First-principles data

Ca3MgN (Pm-3m) was studied in PBEsol, where its resistivity at 300 K equals 20.6 μΩ cm.